DFT (r2SCAN) run on La7Ru2Ge2 (Imm2), 99Ru Mössbauer parameters finished: average isomer shift relative to Ru metal = 0.23 mm/s
DFT (r2SCAN) run on Ba5GaRu2O11 (Pnma), 99Ru Mössbauer parameters finished: average isomer shift relative to Ru metal = -0.11 mm/s
DFT (r2SCAN) run on Na2RuO3 (C2/c), 99Ru Mössbauer spectrum finished: average isomer shift relative to Ru metal = -0.30 mm/s
DFT (r2SCAN) run on Ru3Ir5 (I-4m2), 99Ru Mössbauer parameters finished: average isomer shift relative to Ru metal = -0.15 mm/s